DFT results

DFT-r2SCAN gives the (100) surface of Ta5Au [Cmmm] (3.4 Å film) an E_vac − EF of 3.8 eV.
HSEsol predicts that the (11-20) surface of rhombohedral BaBiO3 [R-3] (12.4 Å film) has an electron affinity (EA) of 3.8 eV.
PET-MAD-S 1.6+D3(BJ) (machine-learned potential) gives monoclinic ordered CsNa0.5Li0.5GeF6 [C2] a cell volume per atom of 17 A^3/atom.
DFT-r2SCAN gives monoclinic SrZn3 (100) [C2/m] (6.1 Å thick film) a calculated band gap Eg of 0.0 eV.
DFT-HSE06 gives the (10-10) surface of Hf2As [P-62m] (12.5 Å film) (remark: doubtful: it includes the strain energy of another functional's geometry) a surface formation energy of 1.4 J/m^2.
DFT-r2SCAN gives rhombohedral Co3Rh2Ru2 [R3m] an E_f of 0.1 eV/atom.
DFT-HSE06 gives a titanium-on-hafnium substitution (Ti_Hf) in tetragonal GeHfO4 [P4/nbm] (1-in-8 replacement) a calculated widest DOS gap near the Fermi level EF of 3.933 eV and a calculated energy gap between occupied and unoccupied states of 3.933 eV.
PBEsol+D3 predicts that an ultrathin sheet of BSe has a calculated widest DOS gap near the Fermi level EF of 2.774 eV and a calculated energy gap between occupied and unoccupied states of 2.774 eV.
r2SCAN+SOC gives tetragonal FrH2Na (100) [P4/nmm] (9.0 Å thick film) an electron affinity (EA) of 0.7 eV.
DFT-PBEsol predicts that monoclinic CoNi2Ru3 (010) [Cm] (3.9 Å thick film) has a surface formation energy of 3.1 J/m^2.
DFT-HSE06 gives orthorhombic F6HgPb2 (110) [Immm] (10.0 Å thick film) an average distance from each atom to its closest neighbor of 2.321 Å, a film thickness measured between the outermost atomic centers of 8.629 Å and a shortest interatomic distance of 2.183 Å.
DFT (LDA) predicts that hexagonal AsLaNZn [P63mc] has a mean density of states in a window of roughly ±0.2 eV centred on EF of 0.902 states/eV per atom.